First-principles data

compound, space group, system, functional, remark, surface energy [J/m2]
Sc3SnO, P4/mbm, "(100) surface, 12.3 Å film", SevenNet-l3i5 (machine-learned potential), doubtful, 1.25
CaGaIrSn (010) surface, Cmc21, 10.5 Å thick, r2SCAN, -, 0.80
Ag2CaS2 (11-20) surface, P-3m1, 10.3 Å thick, PBEsol, -, 0.68
Ag2Au6Ge (010) surface, Cmmm, 14.1 Å thick, PBEsol, -, 1.07
LaP2Ru2 (101) surface, I4/mmm, 11.3 Å thick, PBEsol, -, 1.76
ScZrSnC, P63mc, "(11-20) surface, 8.3 Å film", PBEsol, -, 2.00
YNiGe2, Cmcm, "(001) surface, 6.2 Å film", LDA, doubtful: it includes the strain energy of another functional's geometry, 1.46
HKSe3 (100) surface, P-1, 18.9 Å thick, PBEsol+D3(BJ), doubtful: it includes the strain energy of another functional's geometry, 0.43
Ag4Cu (001) surface, Cmcm, 4.0 Å thick, HSE06, doubtful: it includes the strain energy of another functional's geometry, 0.91
BaPd2Au, R-3m, "(11-20) surface, 11.6 Å film", HISS, doubtful: it includes the strain energy of another functional's geometry, 0.81
LaO4V (001) surface, I41/a, 11.9 Å thick, LDA, doubtful: it includes the strain energy of another functional's geometry, 0.83
MnRh2Zr (110) surface, Fm-3m, 8.9 Å thick, HSE06, doubtful: it includes the strain energy of another functional's geometry, 1.97
inverse Heusler CoGaMn2 (110) surface, F-43m, 8.0 Å thick, PET-OMat-S (machine-learned potential), -, 1.84
Co3IrNb2 (10-10) surface, P63/mmc, 8.2 Å thick, HSE06, doubtful: it includes the strain energy of another functional's geometry, 2.71
AgAuHf (100) surface, P4/nmm, 8.6 Å thick, PBEsol, -, 1.78
Pb4Se4SnTe (010) surface, Cm, 8.7 Å thick, HSE06, -, 0.22
Al5P4Sb, I-4, "(100) surface, 8.8 Å film", r2SCAN, -, 1.65
Ag5BiPd6 (010) surface, Cmmm, 12.5 Å thick, r2SCAN+rVV10, -, 1.58
ClH2Y (11-20) surface, P6/mmm, 11.4 Å thick, PET-MAD-S 1.6 (machine-learned potential), -, 0.52
GeSn4Te5 (100) surface, I4, 14.7 Å thick, r2SCAN, -, 0.23
Ta2V2C3, C2/m, "(001) surface, 10.0 Å film", HSE06, doubtful: it includes the strain energy of another functional's geometry, 2.41
Ag2Zr (100) surface, I4/mmm, 8.8 Å thick, HSE06, doubtful: it includes the strain energy of another functional's geometry, 1.62
MnMoNbTa (110) surface, F-43m, 4.4 Å thick, HSE06, doubtful: it includes the strain energy of another functional's geometry, 2.98
BaPd2Sr2 (110) surface, Cmc21, 13.2 Å thick, r2SCAN+D3(BJ)-ATM, -, 0.73